Computed values

[DFT-r2SCAN] Ru2Rh3Pt [Cmcm, #63]: mean Bader charge (Ru) = 0.17 e, mean Bader charge (Rh) = 0.00 e, mean Bader charge (Pt) = -0.33 e
[DFT-r2SCAN] Ti4FeIr5 [P4/mmm, #123]: resistivity times mean free path along worst axis = 31.5 ×10⁻¹⁶ Ω m², spin polarisation of current = 4 %
[DFT-r2SCAN] Zr2IrPdCu2Al2 [P-4m2]: wavelength (dip in reflectance) = 620 nm, reflectance (dip in reflectance) = 40 %
[DFT-r2SCAN] Y2Ru3Zn [R-3m]: width of hyperbolic range = 0.00 eV, mean interband ε2 from 800 to 2500 nm = 50
[DFT-r2SCAN] BaAg4As3 [P4/mmm, #123]: mean Bader basin volume (Ba) = 25.8 Å³, mean Bader basin volume (Ag) = 20.5 Å³, mean Bader basin volume (As) = 23.4 Å³
[DFT-r2SCAN] Na5TeO6 [C2/m, #12]: field gradient Vzz (Te) = 0.78 ×10²¹ V/m², field gradient's asymmetry (Te) = 0.70
[DFT-r2SCAN] ordered Hg0.5Zn0.5O [Pna2_1, #33]: electron mass (along b) = 0.18 m_e, electron mass (along c) = 0.48 m_e, electron mass (along a) = 0.50 m_e
[DFT-r2SCAN] Sr2Ni16Al [R3m, #160]: formation energy = -0.05 eV per atom
[r²SCAN+U+rVV10 shifted to the HSE06 gap] Li4VBr6F [Cm]: onset of direct absorption at 1 per μm = 2.87 eV, calculated onset above band gap = 0.04 eV, onset of direct absorption at 10 per μm = 4.62 eV, direct absorption at 589 nm = 0.00 per μm, efficiency of an ideal solar cell 0.5 μm thick by direct absorption = 4.5 %
[DFT-r2SCAN] Nb14MoIr [P4/mmm]: states at Fermi level with spin-orbit coupling = 0.96 per eV per atom
[r²SCAN+rVV10] RbTl2SeF [P2_1/m, #11]: electron density of states mass = 0.75 m_e, effective density of conduction states at 300 K = 1.6e+19 per cm³, distance to the next conduction band = 0.86 eV, hole mass = 0.50 m_e, hole density of states mass = 1.4 m_e, effective density of valence states at 300 K = 4.4e+19 per cm³
[r²SCAN+rVV10] C12H36Cl3CrO6S6 [R-3]: hole mass (in the ab plane) = 47 m_e, hole mass (along c) = 22 m_e
[DFT-r2SCAN] YAgIn [P-6m2, #187] (remark: metallic, and in good metals electrons carry most of the heat): bulk over shear modulus = 1.94, longitudinal sound speed = 4.07 km/s, transverse sound speed = 2.25 km/s, mean sound speed = 2.51 km/s, Debye temperature = 260 K, minimum lattice thermal conductivity = 0.58 W/(m K)
[r²SCAN+U] KCrP2O7 [P21/c]: electron mass (along b) = 29 m_e
[DFT-r2SCAN] W2Mn5SiB2 [P4/mbm, #127]: electrons per atom (filled shells, B 2p) = 2.7, band centre from the Fermi level (filled shells, B 2p) = -4.56 eV
[DFT-r2SCAN] FrRa2Nb3O10 [P4/mmm, #123]: mean electron effective mass = 0.46 electron masses
[DFT-r2SCAN] Sr3OsO6 [P-1, #2]: log moment slope with log volume = 0.16, hydrostatic bulk modulus = 108 GPa
[r²SCAN+U] Mg30FeCrO32 [Pmmm, #47]: field gradient Vzz (Fe) = 16.6 ×10²¹ V/m², field gradient's asymmetry (Fe) = 0.06, field gradient Vzz (Cr) = 9.80 ×10²¹ V/m², field gradient's asymmetry (Cr) = 0.69, quadrupole coupling size (Cr) = 35.5 MHz, highest NQR line (Cr) = 19.1 MHz
[DFT-r2SCAN] V4GaAsN2 [P-6m2, #187]: mean Bader basin volume (V) = 9.2 Å³, mean Bader basin volume (Ga) = 19.1 Å³, mean Bader basin volume (As) = 18.3 Å³, mean Bader basin volume (N) = 10.1 Å³
[DFT-r2SCAN] La2YCu9 [R-3m, #166]: shear modulus = 33.7 GPa, Young's modulus = 90.7 GPa, Poisson ratio = 0.34, density = 7.95 g/cm³, hydrostatic bulk modulus = 97.1 GPa, universal anisotropy index = 0.08
[r²SCAN+rVV10] La8P3Se4S [R-3m, #166]: reflectance (450 nm) = 25 %, reflectance (550 nm) = 16 %, reflectance (633 nm) = 8 %, reflectance (650 nm) = 7 %
[DFT-r2SCAN] La9Co2In3 [P-3m1, #164]: field gradient Vzz (Co) = -0.22 ×10²¹ V/m², field gradient's asymmetry (Co) = 0.00, quadrupole coupling size (Co) = 2.19 MHz, highest NQR line (Co) = 0.470 MHz
[DFT-r2SCAN] hydroboracite (CaMgB6O8(OH)6·3H2O): bulk over shear modulus = 1.67, longitudinal sound speed = 6.32 km/s, transverse sound speed = 3.65 km/s, mean sound speed = 4.05 km/s, Debye temperature = 591 K, minimum lattice thermal conductivity = 1.8 W/(m K)
[DFT-HSE06] InPuCl4 [C2/c, #15]: calculated least direct gap = 2.81 eV